Calculated properties

| formula | space group | case | method | remark | result |
|---|---|---|---|---|---|
| single Ti atom adsorbed on Mo(110) | - | - | DFT-PBEsol | the same calculation in r2SCAN+rVV10 missed its lab check on barriers | hopping diffusion barrier in the easiest direction 0.314 eV |
| oxygen–palladium neutral-atom pair in isolation | - | lowest electronic state found, the interaction energy over the bare nuclei's repulsion | scalar-relativistic r2SCAN | not checked against measurements | screening function (0.5 Å apart) 0.0698; screening function (0.6 Å apart) 0.0451; screening function (0.7 Å apart) 0.0290; screening function (0.8 Å apart) 0.0189; screening function (0.9 Å apart) 0.0124; screening function (1 Å apart) 0.00803 |
| amorphous In-Ga-Zn-O (In:Ga:Zn = 1:1:2) | - | Zn atom (bonded to 4 O; 3.71 Å from the defect) at an O vacancy holding one H (charge +1; as H on metal; the missing O was bonded to 1 Ga and 2 Zn; nearest metals Zn at 1.7 Å, Zn at 1.8 Å, Ga at 2.6 Å, Zn at 3.1 Å and Ga at 3.2 Å) | DFT-r2SCAN | such values missed their lab check; a learned potential made the glass | quadrupole coupling C_Q of ⁶⁷Zn 28.6 MHz; field-gradient asymmetry η 0.39 |
| AlZr₃ | Pm-3m | missing zirconium atom (v_Zr) | PBEsol + dilute-defect thermodynamics | not checked against measurements | effective formation energy at low temperature (stoichiometric crystal) 2.13 eV |
| freestanding (001)-oriented tetragonal HfO₂ (P42/nmc) thin film with a thickness of 6 cation layers | - | indexed on a 3.6 × 3.6 × 5.2 Å cell, with 1 × (O replaced by 2 F) on each face per 25 Å² cell | one-shot HSE06 on r2SCAN+rVV10 orbitals and geometries | not checked against measurements | energy of the crystal that it was cut from relative to the bulk monoclinic (P21/c) phase 155.5 meV per cation |
| thermal ALD of Al3Ta on Al-terminated Al3Ta(110) from Ta(CH3O)5, then AlCl3, then H2 | - | doses: 10 Pa for 2 s then 100 Pa for 10 s then 100 Pa for 10 s, with 5 s purges | a mean-field microkinetic model on r2SCAN+rVV10//rev-vdW-DF2 (worse than guessing on published processes) | this model missed its lab check; the model has no sink for the precursor's carbon, so any that stays limits growth; saturation is unsure, as dense layers rebuild the surface; no growth of Al3Ta, with solid TaC favoured; that may be false, as this functional puts deposition too far uphill | net Al growth per cycle (300 °C) 0.00 atoms/nm²; net Ta growth per cycle (300 °C) 0.00 atoms/nm² |
| polar orthorhombic (Pca21) Hf0.5Zr0.5O2 with Al on 6.25% of the cation sites and compensating vacancies on 1.56% of the O sites | - | (111) film at +1% biaxial strain, one quasi-random Hf15Zr15Al2O63 cell | DFT-r2SCAN | not checked against measurements | lattice constant a 5.290 Å; lattice constant b 5.043 Å; lattice constant c 5.073 Å |
| initially bare MgO(100), after replacing 0.7 O per nm² by 2 F each | - | reaction O(surface) + 2 HF(g) → 2 F(surface) + H2O(g), 1.41 nm² cell | HSE06//r2SCAN+rVV10 | not checked against measurements | mean reaction energy (from zero up to this coverage) -1.31 eV |
| gallium(III) phosphide | F-43m | 1/2[1-10](111) slip, in the shuffle set | HSE06 on r2SCAN geometries | not checked against measurements | unstable stacking fault energy (also relaxed sideways) 1466 mJ/m² |
| the reaction AlH(CH3)2F* → AlH(CH3)F* + CH3* on Al-terminated RuAl(100) | - | - | RPBE//rev-vdW-DF2 | an earlier saddle may be higher | activation barrier from the adsorbed reactant 0.51 eV |
| aqueous cleavage of the Si-Ge bond of Si(OSiH3)2(GeH3)-GeH3 (a cluster model of SiGe under its native oxide) by F⁻ | - | 3 further explicit waters, etchant at 1 mol/L, an alternative to the lowest path found, associative path | r2SCAN-D4/SMD//B3LYP-D4 | this method missed its lab check; ωB97M-V's barriers for Ge and SiGe are far above those from measured etch rates | Gibbs energy barrier at 25 °C (largest rise from the reactants or any minimum reached first) 42.5 kJ/mol |
| the transition state for diffusion of S into the Ir(111) surface | - | 1.7 S atoms/nm², between its most stable site up to 2.15 Å deep and that 2.15 to 4.3 Å deep | rev-vdW-DF2 | the saddle leads to a state with a displaced host atom | largest displacement of a host atom 2.84 Å; strain energy of the host lattice 6.99 eV |
| InGaZnO₄ (amorphous) | - | O atom (of a hydroxyl; neighbours Ga at 1.90 Å (which has 4 O), In at 2.29 Å (5 O); H at 0.985 Å; 0.98 Å from the defect) at interstitial H (charge +1; as a hydroxyl; nearest metals Ga at 2.4 Å, Zn at 2.5 Å, In at 2.7 Å, Ga at 2.8 Å and In at 3.1 Å) | DFT-r2SCAN | such values missed their lab check; a learned potential made the glass | quadrupole coupling C_Q of ¹⁷O 6.08 MHz; field-gradient asymmetry η 0.52 |
| AsPdSr | P6₃/mmc | r2SCAN structure | LAK + Boltzmann transport with a constant mean free path | the same calculation in r2SCAN missed its lab check; so anisotropic that a polycrystal's value can lie far from the mean | ordinary weak-field Hall coefficient at 295 K (negative if electron-like) (field along a) 11.8 ×10⁻¹⁰ m³/C; ordinary weak-field Hall coefficient at 295 K (negative if electron-like) (field along c) 4.72 ×10⁻¹⁰ m³/C; ordinary weak-field Hall coefficient at 295 K (negative if electron-like) (averaged over directions) 9.41 ×10⁻¹⁰ m³/C |
| near-interface oxygen vacancy in a-Al₂O₃/a-InGaZnO₄ | - | 6.6 Å into the amorphous InGaZnO4 from interface 2, total charge +1, reaction: H in the O vacancy → the vacancy + H on a nearby anion | DFT-HSE06 | one path at one site in one model; not checked against measurements | forward barrier 1.60 eV; reverse barrier 1.47 eV; reaction energy (final less initial state) 0.13 eV |
| bare Ru(0001) surface | - | C atom (in C12H10Mo; bonded to 2 C and Mo, and to 2 Ru of the surface; one of 2 alike) of reacted Mo(C6H6)2 (split into C12H10Mo (on Ru) and 2 × H (on Ru)), coverage 0.99 per nm² | PBEsol ΔSCF on r2SCAN+rVV10 geometries | its lab check passed, but had no case like this; other products may be lower | core-level C 1s binding energy (from the Fermi level, calibrated to one measured line) 284.29 eV |
| the gas-phase ion-pair formation e⁻ + C3H6 → C2H3⁺ + CH3⁻ + e⁻ | - | parent molecule: propene | B2GP-PLYP-D3(BJ)//ωB97X-D3(BJ) | not checked against measurements | thermochemical threshold energy at 0 K 12.86 eV |
| gaseous CoI | - | name: cobalt monoiodide | r2SCAN-D4//ωB97X-D3(BJ) | not checked against measurements; includes a large, rough spin-orbit shift; a ground state's spin is unsure; probably a little low, as the bonds to iodine come out too short | anion vertical detachment energy 1.75 eV |
| rutile magnesium difluoride | - | interstitial zinc (Znᵢ) | DFT-HSE06 | the guest may have taken a host atom's site | distance from the Zn atom to its nearest neighbour, F (charge +2) 1.84 Å |
| atomic I adsorbed on Si-terminated C49-TiSi2(021) (axes a < c < b) | - | - | RPBE//rev-vdW-DF2 | the same calculation in rev-vdW-DF2 missed its lab check on binding energies | harmonic free energy of adsorption at 10 Pa (200 °C) -1.20 eV; harmonic free energy of adsorption at 10 Pa (300 °C) -1.00 eV; harmonic free energy of adsorption at 10 Pa (400 °C) -0.79 eV |
| amorphous In-Zn mixed oxide with a molar In-to-Zn ratio of 1:3 | - | O atom (bonded to 4 Zn; 3.51 Å from the defect) at an O vacancy (charge 0; the missing O was bonded to 1 In and 3 Zn; nearest metals Zn at 1.6 Å, Zn at 1.8 Å, In at 1.9 Å, Zn at 3.1 Å and Zn at 3.2 Å) | DFT-r2SCAN | not checked against measurements; a learned potential made the glass; it may ionize in a larger cell; with the core hole its sign may differ | initial-state O 1s binding-energy shift (relative to its element's mean in the defect-free film) -0.10 eV; initial-state O 1s binding-energy shift (relative to the same atom without the defect) -0.04 eV |
| the reaction SiF4* → SiF3* + F* on Si-terminated tetragonal MoSi2(112) precovered with 14.5 F per nm² | - | 1.24 nm² cell | RPBE//rev-vdW-DF2 | the surface itself rearranges; the layer rearranges into a higher form than its reference, and a lower one may exist; an adsorbed state may be short-lived; the layer has a lower arrangement that the search missed; counts from the reactant's rearranged layer; the top may be too high, as its layer is in a higher form than the reactant's; may include a further rebuilding of the surface; only an estimate, as no saddle converged | reverse activation barrier from the separately adsorbed products 2.28 eV |
| bare TiN(100) | - | reaction [C6H6N]* + MoOCl4 → Cl* + [C6H6N]MoOCl3 at a full inhibitor layer of aniline (bound by aniline → C6H6N* + ½ H2; 4.5 per nm²), 1.78 nm² cell | r2SCAN+rVV10 | an unconfirmed saddle; other bonds change too | reacting Mo-N distance at the transition state 2.78 Å; reacting Cl-Ti distance at the transition state 2.46 Å; reacting Mo-Cl distance at the transition state 2.46 Å |
| amorphous In-Ga-Zn-O (In:Ga:Zn = 4:2:3) | - | O atom (bonded to 2 In and 2 Ga; 2.90 Å from the defect) at interstitial H (charge +1; as a hydroxyl; nearest metals Zn at 2.2 Å, Zn at 2.6 Å, In at 2.6 Å, In at 2.7 Å and In at 2.8 Å) | LAK on r2SCAN geometries | such values missed their lab check; a learned potential made the glass | quadrupole coupling C_Q of ¹⁷O 3.63 MHz |